First-principles data

formula	space group	theory	result	measured
B4 MgSe	-	r²SCAN	hole mass (harmonic mean over directions) 0.625 m_e; melting point 1633 K	MgSe (rock salt, Fm-3m): melting point 1560 K
LiBiO3	R-3c	GGA-PBE	volume 12.4 Å³ per atom	-